Calculated properties

formula; symmetry; case; method; result
Sr2CaPt4Ga3; C222, #21; -; DFT-PBEsol; electronic density of states near the Fermi level (within about 0.4 eV) 0.478 states/eV per atom
InGa4As2Sb3; I-4m2, #119; Sn_Sb defect (next to 4 Ga), site fraction 1/15; DFT-r2SCAN; substitution energy E_sub 0.9 eV